Simulation summary

Calculations on ordered Mg0.25Cd0.75As2 (#21) with r2SCAN meta-GGA yield an average electron effective mass of 0.24 m0. With DFT (PBEsol), we obtain for Mg3Zn2Se2Te3 (Imm2) an average electron effective mass of 0.15 m0. With rev-vdW-DF2, we obtain for Tl2MgO2 (#166) an average electron effective mass of 0.35 m0. Calculations on BaCsBr3 (#140) with HSE06 hybrid DFT yield an average electron effective mass of 0.39 m0. Calculations on Al2GeS (I-42d) with DFT (PBEsol) yield an average electron effective mass of 0.31 m0. Calculations on Na2LaO6I (R-3) with AM05 yield an average electron effective mass of 0.83 m0. With HISS, we obtain for ordered PbSe0.8Te0.2 (#166) (remark: doubtful) an average electron effective mass of 0.15 m0. With DFT (PBEsol), we obtain for HgPb3Te4 (#160) an average electron effective mass of 0.11 m0.